DFT results

compound, symmetry, system, functional, result
AlB2-type NbB₂, -, ε_biax = -0.8% in the (10-10) plane, PET-OMAD-S (machine-learned potential), lowest optical phonon at the zone centre (negative if imaginary) 404.4 cm⁻¹
orthorhombic Cs₂PdS₂ (cesium palladium sulfide), #71, -, mBEEF, volume 30 Å³/atom